{"compound": "Ge4Se9", "space_group": "No. 29", "method": "an optimally tuned hybrid (PBE-based, with a spin-orbit correction)", "calculated direct–fundamental bandgap difference (optimally tuned hybrid functional) [eV]": 0.00}
{"compound": "V2RuPt", "space_group": "No. 139", "method": "DFT-r2SCAN", "largest atom-resolved magnetic moment [μ_B]": 0.86, "magnetisation μ0M [T]": 0.00, "abs(P(EF)) [%]": 0.00, "E(lowest non-FM order) − E(FM) [meV per magnetic atom]": -19}
{"compound": "TiV2O4", "space_group": "No. 2", "method": "r2SCAN+U+rVV10", "density [g/cm^3]": 4.80, "formation energy ΔEcp relative to the most competing phases [meV atom⁻¹]": 52}
{"compound": "Cd4Te3Se", "space_group": "No. 215", "system": "(100) surface plane", "method": "r2SCAN+rVV10", "surface energy [J m-2]": 0.46}
{"compound": "La(HCO2)3", "space_group": "R3m", "method": "DFT-r2SCAN", "cell volume per atom [Å^3/atom]": 10.7}
{"compound": "TiSi2O6", "space_group": "No. 15", "method": "HSEsol", "formation energy [eV per atom]": -3.07}
{"compound": "Hf2Ta2C3", "space_group": "No. 166", "system": "(10-17) surface plane", "method": "PET-MAD", "ΔE_ads of undissociated H2O (relaxed and computed with an ML potential) [eV]": -1.01}
{"compound": "Fe3CoAl4", "space_group": "No. 123", "method": "DFT-r2SCAN", "mean formation energy of a set of vacancies [eV]": 1.79}